| crystal | symmetry | case | functional | remark | result |
|---|---|---|---|---|---|
| Ta2W2C3Si | C2/m | (010) surface, 6.1 Å film | GGA-PBEsol | - | density of states within about 0.2 eV of the Fermi level 0.501 states/eV per atom |
| Cu2MgBaSi2 | P-3m1 | - | GGA-PBEsol | - | energy of formation -0.3 eV per atom |
| Cu2SrO3 | Cmmm | Co_Cu, Co doping level: 25% | sX-LDA | - | net spin moment of the cell 2 μB; largest spin moment on one atom 2.786 μB |
| Pd4Lu3 | R-3 | - | r²SCAN | - | lattice constant a 12.87 Å; lattice constant c 5.654 Å |
| GeTe2 (germanium ditelluride) | C2/c | - | HSE12s | - | calculated smallest direct gap 0.775 eV |
| Mo2SeS3 | Pm | two-dimensional (2D) nanosheet, 1-layer-thick film | rev-vdW-DF2 | doubtful | ionization potential 6.2 eV |
| YRu6P4 | P-6m2 | neutral Ru vacancy (12-fold site), 33-atom cell | GGA-PBEsol | doubtful: the average over energy may be far from the value at the Fermi level itself, and can even change the other way | density of states within about 0.4 eV of the Fermi level 0.506 states/eV per atom |
| TiIrCuAl6 | P4mm | neutral Al vacancy (next to 6 Al, 2 Cu and 2 Ir), 36-atom cell | HSE | - | density of states within about 0.4 eV of the Fermi level 0.328 states/eV per atom |
| Ag4Ca2Ba2Te3SF4 | I4mm | - | HSE | - | calculated band gap 2.0 eV |
| (100) InPd2Th2 surface | P4/mbm | 7.8-Å-thick slab | r²SCAN | - | work function 3.2 eV |
| MgGe2I6 | P-1 | neutral Mg_i, 36-atom supercell | r2SCAN+rVV10 | - | largest shift of a host atom 1.453 Å |
| In4P2AsSb | Pm | neutral V_P (site 4 of 4), 32-atom supercell, referenced to the pure elements | GGA-PBEsol | - | defect formation energy 2.1 eV |